DFT results

According to DFT-PBEsol, ordered PbZr0.5Ti0.5O3 [P4/mmm] (on the lattice of Ba2ZrTiO6) has a lowest zone-center optical phonon frequency (negative if imaginary) of -239.8 cm-1.
According to PET-OMat-S (machine-learned potential), ordered In0.4Al0.6Bi [R3m] has a lowest zone-center optical phonon frequency (negative if imaginary) of 17.70 cm-1.
At the optB88-vdW level, rock-salt ZrN (+0.75% uniaxial strain along [001]) shows a lowest zone-center optical phonon frequency (negative if imaginary) of 458.2 cm-1.
According to PET-MAD-S 1.6 (machine-learned potential), ordered HgS0.8Se0.2 [R3m] has a lowest zone-center optical phonon frequency (negative if imaginary) of 16.40 cm-1.
According to PET-OMat-S+D3(BJ) (machine-learned potential), trigonal Te has a lowest zone-center optical phonon frequency (negative if imaginary) of 81.99 cm-1.
According to PBE+D3(BJ), ZnGeN2 [R3m] (on the lattice of ZnSiN2) has a lowest zone-center optical phonon frequency (negative if imaginary) of 102.0 cm-1.
According to DFT (LDA), ZrMoS4 [P-6m2] (-1.6% biaxial strain in the (0001) plane) has a lowest zone-center optical phonon frequency (negative if imaginary) of 25.97 cm-1.
According to Stillinger-Weber (force field), HgZn2S2Se [Imm2] has a lowest zone-center optical phonon frequency (negative if imaginary) of 64.40 cm-1.
According to SevenNet-0 (machine-learned potential), ordered Ge0.25Si0.75 [Imm2] has a lowest zone-center optical phonon frequency (negative if imaginary) of 95.57 cm-1.
According to DFT (r2SCAN), In2AlAs2Sb [P3m1] (at 2 GPa) has a lowest zone-center optical phonon frequency (negative if imaginary) of 34.51 cm-1.
At the DFT (LDA) level, K2AgBr3 [P-3m1] shows a lowest zone-center optical phonon frequency (negative if imaginary) of 59.87 cm-1.
At the DFT-PBE level, tetragonal SrHfO3 (+1.5% uniaxial strain along [100]) shows a lowest zone-center optical phonon frequency (negative if imaginary) of -86.69 cm-1, a mean electronic dielectric constant ε∞ of 4.367 and an orientationally averaged refractive index in the long-wavelength limit of 2.090.
According to MACE-MPA-0 (machine-learned potential), Sr2BiNbO6 [P4/mmm] has a lowest zone-center optical phonon frequency (negative if imaginary) of -174.8 cm-1.
At the PET-OMat-S (machine-learned potential) level, GaAl2 [P-3m1] (-2.4% biaxial strain in the (0001) plane) shows a lowest zone-center optical phonon frequency (negative if imaginary) of 58.00 cm-1.
At the GFN1-xTB (tight binding) level, ordered Si0.5Ge0.5 [Pmma] shows a lowest zone-center optical phonon frequency (negative if imaginary) of 83.60 cm-1.
According to DFT-PBE, B2NP [R3m] (+2% biaxial strain in the (0001) plane) has a lowest zone-center optical phonon frequency (negative if imaginary) of 294.6 cm-1.